Computed values

With mBEEF, we obtain for NaGdS$_2$ (R-3m, #166) a largest spin moment on one atom of 6.839 μB.